Formula & Symmetry & Case & Theory & Remark & Result \\
\hline
Zr3S4Te2 & No. 164 & at 1.5 gigapascals & rVV10 & - & volume 24.8 Å^3/atom \\
PbCd4Se5 & No. 44 & - & GAM & - & calculated band gap Eg 1.12 eV \\
HfSiC2 & No. 8 & - & PET-OMAD-S (machine-learned potential) & - & volume 12.7 Å^3/atom \\
Sc2HfN3 & I4/mmm & - & SevenNet-l3i5 (machine-learned potential) & - & Hill shear modulus 137.3 GPa; E_Hill 343.5 GPa; c11 398.0 GPa; c12 154.8 GPa; c13 122.6 GPa; c33 472.3 GPa \\
SrScSb & No. 139 & - & DFT (PBEsol) & - & formation energy -0.84 eV/atom \\
Mg3Hf5ZrN3 & No. 8 & - & HISS & doubtful & E_mix (ref. MgZr2N and MgHf2N, both C2/m) -1.376 meV atom⁻¹ \\
GeNb3C3Sn & No. 38 & - & DFT (PBEsol) & without LO-TO splitting & top zone-centre optical mode 626 cm^-1 \\
MgTi2Cr & No. 123 & same cell size and shape as MgTi2Mo & LAK & - & calculated band gap Eg 0.00 eV \\
RbLiCaTe2 & No. 119 & - & optPBE-vdW & - & formation energy -1.28 eV/atom \\
PtPdIn & No. 12 & applied [010]–[001] shear of +3.6% & DFT (PBEsol) & - & calculated band gap Eg 0.00 eV \\
TaPtIn & No. 216 & - & MS2 & - & volume 19.7 Å^3/atom \\
GaSbSeTe2 & No. 12 & - & rVV10 & - & formation energy -0.22 eV/atom \\